Computed values

Q: What does DFT-r2SCAN give for InIrZr [Pnma]?
A: The interband part of Im ε(ω) at a photon energy of 3 eV is 17 and the interband part of Im ε(ω) at a photon energy of 5 eV is 12.

Task: estimate the DFT-r2SCAN result for Mg2Pd4Pt2P [I4/mmm].
Answer: interband part of Im ε(ω) at a photon energy of 0.5 eV 51, interband part of Im ε(ω) at a photon energy of 0.75 eV 49, interband part of Im ε(ω) at a photon energy of 1 eV 44, interband part of Im ε(ω) at a photon energy of 1.25 eV 35, interband part of Im ε(ω) at a photon energy of 1.5 eV 26 and interband part of Im ε(ω) at a photon energy of 2 eV 14

Task: estimate the DFT-r2SCAN result for Ni₂S [Cmc2₁].
Answer: interband part of Im ε(ω) at a photon energy of 3 eV 14 and interband part of Im ε(ω) at a photon energy of 5 eV 4.8

Q: What does DFT-r2SCAN give for FeNiPt₂ [P4/mmm]?
A: The interband part of Im ε(ω) at a photon energy of 3 eV is 13 and the interband part of Im ε(ω) at a photon energy of 5 eV is 5.8.

Q: What does DFT-r2SCAN give for Ga₂InLa [P4/mmm]?
A: The interband part of Im ε(ω) at a photon energy of 3 eV is 6.9 and the interband part of Im ε(ω) at a photon energy of 5 eV is 8.0.

Task: estimate the DFT-r2SCAN result for Ti4TaIn3 [I4/mmm].
Answer: interband part of Im ε(ω) at a photon energy of 3 eV 15 and interband part of Im ε(ω) at a photon energy of 5 eV 9.7

Q: What does DFT-r2SCAN give for Ca₄CuPt [C2/c]?
A: The interband part of Im ε(ω) at a photon energy of 3 eV is 3.4 and the interband part of Im ε(ω) at a photon energy of 5 eV is 3.6.

Task: estimate the r²SCAN+rVV10 result for Cl₅HfHg₂ [P1̄].
Answer: interband part of Im ε(ω) at a photon energy of 3 eV 1.3 and interband part of Im ε(ω) at a photon energy of 5 eV 5.4

Task: estimate the r²SCAN+rVV10 result for PtSb₂Sr₂ [C2/m].
Answer: interband part of Im ε(ω) at a photon energy of 3 eV 9.9 and interband part of Im ε(ω) at a photon energy of 5 eV 6.6

Q: What does DFT-r2SCAN give for Ni3Zn2P [R-3m]?
A: The interband part of Im ε(ω) at a photon energy of 3 eV is 12 and the interband part of Im ε(ω) at a photon energy of 5 eV is 9.7.

Q: What does DFT-r2SCAN give for CaMg3In2 [C2/m]?
A: The interband part of Im ε(ω) at a photon energy of 0.5 eV is 64, the interband part of Im ε(ω) at a photon energy of 0.75 eV is 52, the interband part of Im ε(ω) at a photon energy of 1 eV is 49, the interband part of Im ε(ω) at a photon energy of 1.25 eV is 43, the interband part of Im ε(ω) at a photon energy of 1.5 eV is 39 and the interband part of Im ε(ω) at a photon energy of 2 eV is 26.

Task: estimate the DFT-r2SCAN result for Ge₂PdSnSr [I4mm].
Answer: interband part of Im ε(ω) at a photon energy of 0.5 eV 65, interband part of Im ε(ω) at a photon energy of 0.75 eV 21, interband part of Im ε(ω) at a photon energy of 1 eV 22, interband part of Im ε(ω) at a photon energy of 1.25 eV 20, interband part of Im ε(ω) at a photon energy of 1.5 eV 16 and interband part of Im ε(ω) at a photon energy of 2 eV 13

Q: What does DFT-r2SCAN give for Cr3B4 [Immm]?
A: The interband part of Im ε(ω) at a photon energy of 3 eV is 13 and the interband part of Im ε(ω) at a photon energy of 5 eV is 11.

Q: What does DFT-r2SCAN give for La3Ir4Ge4 [Immm]?
A: The interband part of Im ε(ω) at a photon energy of 0.5 eV is 51, the interband part of Im ε(ω) at a photon energy of 0.75 eV is 32, the interband part of Im ε(ω) at a photon energy of 1 eV is 33, the interband part of Im ε(ω) at a photon energy of 1.25 eV is 29, the interband part of Im ε(ω) at a photon energy of 1.5 eV is 19 and the interband part of Im ε(ω) at a photon energy of 2 eV is 17.

Q: What does DFT-r2SCAN give for BaMg₃Zn [P6₃/mmc]?
A: The interband part of Im ε(ω) at a photon energy of 3 eV is 8.3 and the interband part of Im ε(ω) at a photon energy of 5 eV is 3.0.

Q: What does DFT-r2SCAN give for Mo₃SnV₄ [P4/mmm]?
A: The interband part of Im ε(ω) at a photon energy of 0.5 eV is 71, the interband part of Im ε(ω) at a photon energy of 0.75 eV is 62, the interband part of Im ε(ω) at a photon energy of 1 eV is 56, the interband part of Im ε(ω) at a photon energy of 1.25 eV is 59, the interband part of Im ε(ω) at a photon energy of 1.5 eV is 45 and the interband part of Im ε(ω) at a photon energy of 2 eV is 29.